Computed values

[hybrid DFT (HSE06)] NbO4Sc in Cmmm, +1.6% axial strain along [100] at fixed cross-section: effective mass of electrons = 0.83 mₑ
[hybrid DFT (HSE06)] CdCs2F6Zn in Fm-3m: effective mass of electrons = 0.43 mₑ
[optB88-vdW] Ga2Te5 in I4/m, +3.38% shear, axes [001] and [100] (remark: doubtful): effective mass of electrons = 0.19 mₑ
[HSE06+D3] CO2 in R-3c, at a pressure of 2 GPa: effective mass of electrons = 0.70 mₑ
[HSE06+D3(BJ)] In3SSe2 in P3m1: effective mass of electrons = 0.14 mₑ
[optB88-vdW] F6PbZr in Cmme (remark: doubtful): effective mass of electrons = 2.34 mₑ
[PBEsol+D3(BJ)] ilmenite-type CaO3Sn, biaxially strained by -4.5% in the (0001) plane: effective mass of electrons = 0.39 mₑ
[rMS-RPBEl] Ge2PbSe2Te in P3m1: effective mass of electrons = 0.21 mₑ
[LDA (VWN)] CaTaNO2 in P4/mmm: effective mass of electrons = 0.36 mₑ
[MS-PBEl] Al2MgSe4 in Ama2: effective mass of electrons = 0.26 mₑ
[SCAN] K4ThO4 in C2/m: effective mass of electrons = 0.73 mₑ
[HSE12] C20H8N2S4 in P21, at a pressure of 6 GPa: effective mass of electrons = 4.84 mₑ